Computed values

[ωB97M-V/C-PCM//B3LYP-D4] aqueous cleavage of the Si-N bond of Si(OPO(OH)2)(OH)2-NHSiH3 (a cluster model of nitride in phosphoric acid) by HO2⁻ (keeping its O-O bond), 3 additional explicit water molecules, 1 M etchant, associative mechanism (remark: this method missed its lab check; ωB97M-V's Si-N barriers are far below those from measured etch rates): ΔG‡(25 °C, largest rise from reactants or any earlier minimum) = 69.5 kJ/mol, log10 of the reaction rate per bond in 1/s from the Eyring equation at 25 °C with 1 M etchant = 0.6